Within DFT (PBEsol), a (1 0 0)-oriented surface of Ga$_{3}$Mg$_{4}$Pt$_{2}$ (C2/m) (t$_{film}$ = 13.6 Å) is found to have a density of electronic states g(E) within roughly 0.2 eV on either side of the Fermi level of 0.307 states/eV per atom. Within r2SCAN+SOC, a (11-20)-oriented surface of BaPtSiSr (R3m) (t$_{film}$ = 4.3 Å) is found to have a density of electronic states g(E) within roughly 0.2 eV on either side of the Fermi level of 0.838 states/eV per atom. The (001) surface of ErAgTe2 (P-421m) (9.4 Å film) was studied in DFT (PBEsol) (remark: doubtful), where its density of electronic states g(E) within roughly 0.2 eV on either side of the Fermi level equals 1.655 states/eV per atom. A (1 1 0)-oriented surface of L21 Co$_{2}$GaNb (t$_{film}$ = 4.2 Å) was studied in BEEF-vdW, where its density of electronic states g(E) within roughly 0.2 eV on either side of the Fermi level equals 1.189 states/eV per atom and its max. atomic spin moment m$_{s}$ equals 0.000 μB. Within DFT (PBEsol), As$_{2}$BaNiV (I-4m2) is found to have a density of electronic states g(E) within roughly 0.2 eV on either side of the Fermi level of 0.497 states/eV per atom, a spin polarization near the Fermi level of 64.14 %, a shear modulus (VRH average) of 38.46 GPa, a Hill-averaged Young's modulus of 98.18 GPa, an elastic constant C$_{11}$ of 132.1 GPa and an elastic constant C$_{12}$ of 45.23 GPa. Within DFT (PBEsol), a (010) film of SrMg5In6 (about 7 Å thick ({110} on the underlying tetragonal axes)) is found to have a density of electronic states g(E) within roughly 0.2 eV on either side of the Fermi level of 0.552 states/eV per atom. Within DFT-LDA, an ultrathin sheet of Mo$_{2}$NbSe$_{6}$ (Cm) (1-layer-thick film) is found to have a density of electronic states g(E) within roughly 0.2 eV on either side of the Fermi level of 0.511 states/eV per atom. Within DFT-LDA, a (11-20)-oriented surface of As$_{2}$In$_{5}$P$_{3}$ (R-3m) (t$_{film}$ = 3.9 Å) is found to have a density of electronic states g(E) within roughly 0.2 eV on either side of the Fermi level of 0.322 states/eV per atom. A (0 0 1)-oriented surface of Co$_{4}$P$_{2}$Zr (P4$_{2}$/mnm) (t$_{film}$ = 7.0 Å) was studied in r2SCAN meta-GGA, where its density of electronic states g(E) within roughly 0.2 eV on either side of the Fermi level equals 0.434 states/eV per atom, its spin polarization near the Fermi level equals -49.41 % and its max. atomic spin moment m$_{s}$ equals 1.644 μB. Within BEEF-vdW, a (1 1 0)-oriented surface of CoRhRu (I4mm) (t$_{film}$ = 9.3 Å) is found to have a density of electronic states g(E) within roughly 0.2 eV on either side of the Fermi level of 1.536 states/eV per atom, a spin polarization near the Fermi level of -23.20 % and a max. atomic spin moment m$_{s}$ of 1.462 μB. Co$_{5}$Mn (P4/mmm) was studied in HSE06 hybrid DFT, where its density of electronic states g(E) within roughly 0.2 eV on either side of the Fermi level equals 0.288 states/eV per atom, its spin polarization near the Fermi level equals -31.00 % and its max. atomic spin moment m$_{s}$ equals 3.682 μB. Within TM, InS$_{2}$Te (R-3m) is found to have a density of electronic states g(E) within roughly 0.2 eV on either side of the Fermi level of 0.358 states/eV per atom and a ⟨v$_{F}$⟩ of 5.172 10⁵ m/s.